WCl$_{4}$ (space group C2/m, no. 12) | r2SCAN+D4 | W spin magnetic moment m$_{s}$: 0.00 Bohr magnetons